Task: estimate the PBEsol+DMFT at 600 K with a fixed double counting, paramagnetic result for magnesium iron tin germanide (Mg$_{2}$Fe$_{2}$SnGe) in P4mm, tetragonal (double counting: fixed, bands: pbesol, kelvin: 600).
Answer: DMFT gap in the paramagnetic phase 0.0 eV, DMFT quasiparticle mass enhancement m*/m$_{b}$ 2.18, DMFT-calculated electronic heat capacity coefficient per f.u. 22.4 mJ/(mol K²), largest long-lived local moment along one axis in paramagnetic DMFT 0.93 Bohr magnetons and maximum root-mean-square z component of the instantaneous local moment in DMFT 1.93 Bohr magnetons

Task: estimate the the learned potential PET-OMATPES, at its own relaxed structure and not DFT's result for SrV$_{4}$N$_{2}$Se$_{4}$ in P4/mmm, tetragonal.
Answer: equilibrium volume predicted by a machine-learned interatomic potential 19.83 Å^3/atom, MLFF-predicted E$_{form}$ after MLFF relaxation -1.228 eV/atom and MLIP energy above competing phases (MLIP-relaxed structures) 129 meV per atom